Calculated properties

We ran r²SCAN+rVV10 on a V2AlC (0001) [P63/mmc]/Nb3Si (110) [P42/n] junction and found that its work of separation is 5.06 J/m², its shortest distance across is 2.57 Å and its contact potential is 0.37 eV.